DFT results

Task: estimate the LDA result for Zr4Ta4SiGe3 in Amm2, orthorhombic.
Answer: density of states within about 0.4 eV of the Fermi level 0.527 states/eV per atom

Q: What does HSE06 give for Nb6TeSe in Pm-3?
A: The density of states within about 0.4 eV of the Fermi level is 0.450 states/eV per atom, the shear modulus (Hill average) is 94.77 GPa, the Young's modulus (Hill average) is 240.7 GPa, the highest zone-centre vibration of the computed cell is 284.8 cm⁻¹, the energy of mixing from Nb3Te and Nb3Se in the Pm-3n structure is 17.17 meV/atom and the Poisson's ratio (Hill average) is 0.270.

Task: estimate the LDA result for CuS in F-43m, cubic.
Answer: density of states within about 0.4 eV of the Fermi level 0.735 states/eV per atom and highest zone-centre vibration of the computed cell 330.8 cm⁻¹

Q: What does PBEsol give for CaMg3Ge8 in R-3m, rhombohedral?
A: The density of states within about 0.4 eV of the Fermi level is 0.236 states/eV per atom, the shear modulus (Hill average) is 29.39 GPa, the Young's modulus (Hill average) is 74.84 GPa, the elastic constant C11 is 105.2 GPa, the elastic constant C12 is 30.00 GPa and the elastic constant C13 is 34.95 GPa.

Task: estimate the r2SCAN result for Ni4LiCu in P2/m, monoclinic.
Answer: density of states within about 0.4 eV of the Fermi level 0.868 states/eV per atom, spin polarisation near the Fermi level -64.16 %, highest zone-centre vibration of the computed cell 513.0 cm⁻¹, largest spin moment on one atom 0.684 μB and energy of mixing from Ni2Cu and Ni2Li in the P-3m1 structure -25.51 meV/atom

Q: What does r2SCAN give for In4Sn4BiSb3 in P-43m, cubic (remark: doubtful)?
A: The density of states within about 0.4 eV of the Fermi level is 0.480 states/eV per atom.

Q: What does HSE06 give for Ba3Pd3Zn3Ga2Si in Cm, monoclinic?
A: The density of states within about 0.4 eV of the Fermi level is 0.462 states/eV per atom.

Task: estimate the r2SCAN+SOC result for Pb5Ge4Si3 in P3m1 (on the lattice of Sn5Ge4Si3).
Answer: density of states within about 0.4 eV of the Fermi level 0.220 states/eV per atom

Task: estimate the BEEF-vdW result for Ca2Cd2SiGe in Imma, orthorhombic (remark: doubtful).
Answer: density of states within about 0.4 eV of the Fermi level 0.227 states/eV per atom

Q: What does HSE06 give for Sc3Co6ZnIn2 in C2/m?
A: The density of states within about 0.4 eV of the Fermi level is 0.292 states/eV per atom.

Task: estimate the r2SCAN result for MgTiRuIr in Imm2, orthorhombic.
Answer: density of states within about 0.4 eV of the Fermi level 0.632 states/eV per atom

Q: What does HSE06 give for Lu10CuAu in I4/mmm, tetragonal (ε_[001] = +2.4%, uniaxial)?
A: The density of states within about 0.4 eV of the Fermi level is 0.981 states/eV per atom, the energy relative to the unstrained cell is 2.935 meV/atom and the uniaxial stress, positive in tension is 1.258 GPa.

Task: estimate the r2SCAN+SOC result for WTi5C3N3 in P4mm (on the lattice of HfTi5C3N3).
Answer: density of states within about 0.4 eV of the Fermi level 0.331 states/eV per atom

Q: What does HISS give for Ba2LaLuPd4P4 in C2/m, monoclinic?
A: The density of states within about 0.4 eV of the Fermi level is 0.192 states/eV per atom and the energy of mixing from BaLaPd2P2 and BaLuPd2P2 in the P-3m1 structure is 13.93 meV/atom.

Task: estimate the HSE06 result for Sr3Ag2Sn2P4 in P-3m1, trigonal (constrained to the Sr3Ag2Zn2P4 lattice).
Answer: density of states within about 0.4 eV of the Fermi level 0.102 states/eV per atom

Task: estimate the HSE06 result for Ba2MgInAl6 in C222, orthorhombic.
Answer: density of states within about 0.4 eV of the Fermi level 0.225 states/eV per atom, highest zone-centre vibration of the computed cell 336.8 cm⁻¹ and energy of mixing from BaMgAl3 and BaInAl3 in the I-4m2 structure -9.579 meV/atom

Q: What does PBEsol give for TiAlB4 in P6/mmm, hexagonal (m/n superlattice, m = 1, n = 1)?
A: The density of states within about 0.4 eV of the Fermi level is 0.236 states/eV per atom, the shear modulus (Hill average) is 161.3 GPa, the Young's modulus (Hill average) is 389.6 GPa, the elastic constant C11 is 622.0 GPa, the elastic constant C12 is 82.93 GPa and the elastic constant C13 is 53.95 GPa.

Q: What does LDA give for LaCd in R-3m?
A: The density of states within about 0.4 eV of the Fermi level is 1.063 states/eV per atom.

Q: What does HSE06 give for Hf4SnPbAs6 in I-42m, tetragonal (+0.8% biaxial strain parallel to (100)) (remark: doubtful)?
A: The density of states within about 0.4 eV of the Fermi level is 0.353 states/eV per atom.

Task: estimate the vdW-DF-C09 result for YZn3Sb3 in P63/mmc, hexagonal.
Answer: density of states within about 0.4 eV of the Fermi level 0.176 states/eV per atom

Task: estimate the mBEEF result for TiPt6Si4 in P-6m2.
Answer: density of states within about 0.4 eV of the Fermi level 0.425 states/eV per atom

Task: estimate the PBEsol result for ZrMo5C6 in P4/mmm, tetragonal.
Answer: density of states within about 0.4 eV of the Fermi level 0.569 states/eV per atom, shear modulus (Hill average) 174.9 GPa, Young's modulus (Hill average) 446.3 GPa, elastic constant C11 560.0 GPa, elastic constant C12 280.4 GPa and elastic constant C13 148.1 GPa

Task: estimate the PBEsol result for Ni3PdZn8 in Pm-3m, cubic (remark: doubtful).
Answer: density of states within about 0.4 eV of the Fermi level 0.394 states/eV per atom

Task: estimate the LDA (VWN) result for ScTiFe4 in F-43m, cubic (remark: doubtful).
Answer: density of states within about 0.4 eV of the Fermi level 0.940 states/eV per atom, spin polarisation near the Fermi level -0.13 % and largest spin moment on one atom 1.793 μB

Q: What does HSE06 give for TiSe in Pnma?
A: The density of states within about 0.4 eV of the Fermi level is 0.385 states/eV per atom.

Q: What does HSE06 give for NbZnPt2 in P4/mmm?
A: The density of states within about 0.4 eV of the Fermi level is 0.495 states/eV per atom, the highest zone-centre vibration of the computed cell is 241.6 cm⁻¹ and the energy of mixing from NbPt and ZnPt in the P4/mmm structure is 295.2 meV/atom.

Task: estimate the r2SCAN result for Ta3AlC2 in P63/mmc (+0.5% uniaxial strain along [1-100]).
Answer: density of states within about 0.4 eV of the Fermi level 0.175 states/eV per atom, energy relative to the unstrained cell 0.423 meV/atom and uniaxial stress, positive in tension 2.029 GPa

Q: What does optB88-vdW give for TaNb2Mo2Rh in I4mm (at 8 GPa)?
A: The density of states within about 0.4 eV of the Fermi level is 0.687 states/eV per atom.

Task: estimate the N12 result for Ta6C5 in C2/m, monoclinic.
Answer: density of states within about 0.4 eV of the Fermi level 0.312 states/eV per atom

Task: estimate the HSE06+D3(BJ) result for TaB2F8 in C2/m, monoclinic.
Answer: density of states within about 0.4 eV of the Fermi level 0.254 states/eV per atom

Task: estimate the HSE03 result for HfMoSn2S8 in C2/m (at 0.5 GPa).
Answer: density of states within about 0.4 eV of the Fermi level 0.329 states/eV per atom

Task: estimate the WC result for Cu2In in C2/c, monoclinic.
Answer: density of states within about 0.4 eV of the Fermi level 0.277 states/eV per atom